Q: What does PET-OMAD-S (machine-learned potential) give for a Te substitutional on S (next to 3 Sn) in a sheet of TaSn2S4Se2 (1 in 12)?
A: The substitution energy E_sub is 0.60 eV.

Task: estimate the GGA-PBEsol result for MgCu2SiS4(100) surface (I-42m) (8.1 Å film).
Answer: surface energy σ 1.06 J m-2

Task: estimate the TM result for RuPt (R-3m).
Answer: DOS near EF (about ±0.2 eV) 0.959 states/eV per atom and average vF 5.297 10⁵ m/s

Q: What does r²SCAN give for a neutral Mg monovacancy in MgAu4CuAl2 (R-3m) (32-atom cell)?
A: The DOS near EF (about ±0.4 eV) is 0.281 states/eV per atom.